First-principles data

| formula | space group | case | functional | remark | result |
|---|---|---|---|---|---|
| WMo2TiSe8 | P3m1 | +3.6% [11-20] uniaxial strain, lateral dimensions fixed | HSE06+D3(BJ) | - | computed VBM–CBM gap 0.0 eV |
| NaTi2Cl6 | P-31m | - | PBEsol | doubtful: it relaxed to a cell whose proportions differ from the given one's by over 8% | elastic stiffness constant C44 9.91 GPa; maximum spin magnetic moment on a single atom 1.148 Bohr magnetons; isotropic Poisson ratio (VRH) 0.288; isotropic aggregate V_P 3.981 km s⁻¹; polycrystalline transverse sound velocity 2.173 km s⁻¹; θ_D from the mean sound velocity 254.1 K |
| HfSn3Se8 | P-3m1 | - | HSE06+D3(BJ) | - | computed VBM–CBM gap 0.8 eV |
| BeO | P42/mnm | +3% biaxial strain in the (100) plane, other dimensions held | mBEEF | - | conduction-band effective mass 0.56 m0 |
| ZrCo2Sb | P63/mmc | - | PBEsol+SOC | - | N(E) within ~0.2 eV of E_F 0.911 states/eV per atom |
| C10H11NTe | P-1 | at 1 GPa | optPBE-vdW | - | conduction-band effective mass 1.99 m0 |
| FePd4Ni4 | I4/mmm | (110) in-plane biaxial strain of +3% | r2SCAN | - | volume 13 Å³ per atom |
| eta-AuSn4 | Ccce | +3% [010]/[001] shear strain | PBEsol | - | computed VBM–CBM gap 0.0 eV |
| WMo3Se8 | P-6m2 | -2% biaxial strain in the (0001) plane | evGW0@r²SCAN | - | computed VBM–CBM gap 1.4 eV |
| Ba2YLuAu2Te6 | C2/m | - | HISS+SOC | - | computed VBM–CBM gap 1.1 eV |
| Sr3V2O8 | R-3m | +1% biaxial strain in the (10-10) plane | LDA | - | harmonic average of the effective mass of holes over crystal directions 2.030 m0 |
| MnCr2SiSe6 | R3 | (0001) in-plane biaxial strain of +1% | MACE-MPA-0 (machine-learned potential) | - | strain energy 1.493 meV atom⁻¹; average of the two in-plane principal stresses (tension taken as positive) 1.158 GPa |
| C2H6O6 | P21/c | - | rVV10 | doubtful | harmonic average of the effective mass of holes over crystal directions 1.780 m0 |
| HfTiW2Si4 | Pmmm | - | MACE-MPA-0 (machine-learned potential) | - | lowest ω_opt(Γ) (< 0 if imaginary) -130.0 cm⁻¹ |
| BaFePtP2 | F222 | -1.5% [110] uniaxial strain | PBEsol | - | N(E) within ~0.4 eV of E_F 0.666 states/eV per atom; maximum spin magnetic moment on a single atom 1.350 Bohr magnetons; strain energy 1.261 meV atom⁻¹; uniaxial stress (+ tensile, − compressive) -1.164 GPa |
| Hf2TaWCr8 | P-4m2 | - | LDA | - | computed VBM–CBM gap 0.0 eV |